Computed values

Compound; Symmetry; Case; Theory; Remark; Energy of formation [eV]
tetragonal AlCr4Nb5; #123; neutral Cr vacancy defect (site 1 of 2), 40-atom cell, from the pure elements; MACE-MPA-0 (machine-learned potential); -; 1.9
trigonal ordered Hg0.25Zn0.75S0.25Te0.75; #156; neutral Zn antisite on the Te site (next to 4 Zn), 32-atom cell, from the pure elements; r²SCAN; doubtful; 3.4
triclinic ordered In0.125Ga0.75Al0.125Sb; #1; neutral In antisite on the Sb site (site 5 of 8), 32-atom cell, from the pure elements; r2SCAN+rVV10; doubtful: it includes the strain energy of another functional's geometry; 1.4
tetragonal Al8Co4Sc; #139; neutral Sc antisite on the Co site, 26-atom cell, from the pure elements; GGA-PBEsol; doubtful: it relaxed to a cell whose proportions differ from the given one's by over 8%; 2.1
Pd5Se8; I-4m2; neutral Pd-on-Se antisite (3-fold site), 26-atom cell, Pd-rich; LDA; doubtful: it includes the strain energy of another functional's geometry; 0.9
triclinic MoTi4; #2; neutral Ti antisite on the Mo site, 30-atom cell, Ti-rich; HSE; doubtful: it includes the strain energy of another functional's geometry; 0.5
tetragonal Zn2Pt2La; #123; neutral Zn interstitial, 30-atom cell, from the pure elements; rev-vdW-DF2; doubtful: it includes the strain energy of another functional's geometry; 0.9
tetragonal AuTi2; #139; neutral Au vacancy defect, 27-atom cell, Ti-rich; HSE; doubtful: it includes the strain energy of another functional's geometry; 1.1
trigonal MoNb6TaC4; #156; neutral Nb antisite on the Mo site, 48-atom cell, from the pure elements; HSE; doubtful: it includes the strain energy of another functional's geometry; -0.8
tetragonal Sc5Se4; #87; neutral Se vacancy defect, 27-atom cell, Sc-rich; LDA; doubtful: it includes the strain energy of another functional's geometry; 1.6
Mg3Y3PdGa2; P31m; neutral Pd-on-Ga antisite, 27-atom cell, from the pure elements; rMS-RPBEl; doubtful: it includes the strain energy of another functional's geometry; -0.1
Cd3Zn2SeTe4; R3m; neutral Te vacancy (site 3 of 4), 40-atom cell, from the pure elements; HSE; doubtful: it includes the strain energy of another functional's geometry; 3.1
monoclinic Zn5CdS5Se; #8; neutral Zn vacancy defect (site 2 of 5), 36-atom cell, from the pure elements; r2SCAN+rVV10; doubtful: it includes the strain energy of another functional's geometry; 4.4
monoclinic AgCs2Cl7; #12; neutral Cl vacancy defect (4-fold site), 30-atom cell, from the pure elements; GGA-PBEsol; -; 1.2
monoclinic ordered Cd0.8Hg0.2Se0.2Te0.8; #8; neutral Hg antisite on the Cd site (next to 4 Te), 30-atom cell, from the pure elements; HSE; doubtful: it includes the strain energy of another functional's geometry; 0.7
tetragonal SnAu2BaSb; #119; neutral Sb antisite on the Sn site, 25-atom cell, from the pure elements; optB88-vdW; doubtful: it includes the strain energy of another functional's geometry; 0.1
ScCoNiGe2; I-4m2; neutral C interstitial, 25-atom cell, from the pure elements; GGA-PBEsol; -; 2.0
monoclinic AuAgS; #11; neutral S vacancy defect, 36-atom cell, from the pure elements; SevenNet-l3i5+D3(BJ) (machine-learned potential); -; 2.0
monoclinic Mo2WS6; #8; neutral S vacancy defect (site 2 of 4), 36-atom cell, from the pure elements; PET-OMat-S (machine-learned potential); doubtful: it includes the strain energy of another functional's geometry; 2.8
orthorhombic IrMoSi; #62; neutral Si vacancy defect, 24-atom cell, from the pure elements; LDA; doubtful: it includes the strain energy of another functional's geometry; 3.5
rhombohedral ordered In0.25Al0.75As0.5Sb0.5; #160; neutral Sb vacancy defect (site 2 of 2), 32-atom cell, from the pure elements; r²SCAN; -; 3.8
In3Al3PAs5; P1; neutral Al interstitial, 36-atom cell, from the pure elements; r2SCAN+rVV10; doubtful; 3.5
cubic RuBa2H6; #225; neutral Ru vacancy defect, 36-atom cell, from the pure elements; r²SCAN; -; 6.3
monoclinic NiCoFeB3; #6; neutral Co antisite on the Fe site (site 1 of 2), 48-atom cell, from the pure elements; r²SCAN; doubtful; 0.0
orthorhombic WTaSe3Te; #44; neutral Cu interstitial, 24-atom cell, from the pure elements; HSE; doubtful: it includes the strain energy of another functional's geometry; -0.2
rhombohedral AlFeRuMn; #160; neutral Fe antisite on the Mn site, 32-atom cell, from the pure elements; MACE-MPA-0 (machine-learned potential); -; 0.3
Hf3ZrTiN5; R3m; neutral Zr vacancy, 40-atom cell, from the pure elements; r²SCAN; -; 2.0
orthorhombic AlAu3Ba4; #25; neutral Ba vacancy defect (site 4 of 4), 32-atom cell, from the pure elements; MACE-MPA-0 (machine-learned potential); -; 1.6
tetragonal ZnIr4Ca2P3; #115; neutral Zn antisite on the P site (5-fold site), 30-atom cell, from the pure elements; r2SCAN+SOC; doubtful: it includes the strain energy of another functional's geometry; 1.3
Pd2SbTe3; P-3; neutral Te interstitial, 36-atom cell, from the pure elements; HSE; doubtful: it includes the strain energy of another functional's geometry; 1.6
Ra2ZrSnO6; Fm-3m; neutral Zr vacancy, 40-atom cell, from the pure elements; r²SCAN; -; 17.5
IrPt2S6; C2/m; neutral Pt vacancy, 27-atom cell, from the pure elements; LDA; doubtful: it includes the strain energy of another functional's geometry; 3.1